Within PET-OMat-S (machine-learned potential), MoCrNbTaC2 (space group P3m1) (2 + 2 superlattice) is found to have a formation energy of -0.3 eV atom⁻¹.